Simulation summary

Task: estimate the DFT (r2SCAN) result for a Si vacancy with 3 N in place of 3 C beside it near the interface of nitrided SiO2 on the polar faces of 4H-SiC (3.2 Å into the 4H-SiC from interface 1, the Si face, (0001), of 4H-SiC against nitrided SiO2) (remark: one site in one model; the defect moves or rebonds away from this site; its rebonding leaves an atom further out short of a bond; not checked against measurements).
Answer: passivation reaction energy (negative if exothermic) exchanging atoms with N2 molecules and graphite (Fermi level at mid-gap of 4H-SiC) -9.50 eV